First-principles data

Compound  Case  Functional  Remark  Outward kinetic energy left to the HfFO2 once it has escaped (estimated after a recoil of 25.49 eV) [eV]
m-HfO2(-111) + 3.1 HF nm⁻² (added to the bare surface)  recoil ejection of HfF from the surface, kick along the outward normal to the group HfF as a whole, which has 5 Hf-O bonds to the surface and whose Hf lies 2.23 Å below the highest atom, 1.31 nm² cell at 0 K  r²SCAN molecular dynamics  not checked against measurements; it probably comes clear as an ion, and the cost of making it neutral is counted  0.28